Computed values

| compound | space group | theory | result |
|---|---|---|---|
| Ba4Mo13O14N7 | No. 166 | r2SCAN meta-GGA | total magnetic moment per atom 0.00 μB/atom |
| LaOs2Ir4B2 | I4/mmm | DFT (PBE) | total magnetic moment per atom 0.00 μB/atom |
| RbTlPb2F6 | Pmc21 | r²SCAN+rVV10 | B0 25 GPa |
| MnHfTiO5 | Cmc21 | DFT (PBE) | calculated smallest direct band-gap energy Eg,dir 1.06 eV |